Simulation summary

HSE06 gives the Al-N pair (Al_{Hf}–N_{O}) in baddeleyite-type hafnium(IV) oxide (charge +3, spin 1/2, on the O site with 3 Hf at a mean 2.08 Å, about C1 symmetry, nucleus: Hf with 7 O at 2.05 to 2.29 Å, 3.21 Å from the atom with the most spin) a net spin on the atom (in its Voronoi cell) of 0.011 electrons, a net s spin on the atom (in its PAW sphere) of 0.001 electrons, a net p spin on the atom (in its PAW sphere) of 0.002 electrons and a net d spin on the atom (in its PAW sphere) of 0.007 electrons.
PBEsol on HSE06 geometries predicts that the O-O pair (O_{i}–O_{i}) in quartz (silicon(IV) oxide) (space group P3221) (charge -1, spin 1/2, about C1 symmetry, nucleus: Si with 5 O at 1.63 to 2.03 Å, 2.03 Å from the atom with the most spin) has a net spin on the atom (in its Voronoi cell) of -0.001 electrons.
DD-PBE0 on HSE06 geometries gives substitutional Cr in diamond cubic elemental silicon (charge -1, spin 3/2, about C3v symmetry, nucleus: Si with 4 Si at 2.36 Å, 5.95 Å from the atom with the most spin, mean of 6 alike) a net spin on the atom (in its Voronoi cell) of -0.011 electrons.
r2SCAN on HSE06 geometries predicts that Ni at the Si position in 4H-carborundum (4H polytype, charge -1, spin 3/2, on the hexagonal site of Si, about C3v symmetry, nucleus: C with 4 Si at 1.88 to 1.90 Å, 4.77 Å from the atom with the most spin, mean of 3 alike) has a net spin on the atom (in its Voronoi cell) of 0.014 electrons.
PBEsol on HSE06 geometries predicts that interstitial Ti in beta-Si3N4 (space group P63/m) (charge +1, spin 3/2, about S6 symmetry, nucleus: Ti with 6 N at 2.43 Å, part of the defect and with the most spin) has a net spin on the atom (in its Voronoi cell) of 2.257 electrons.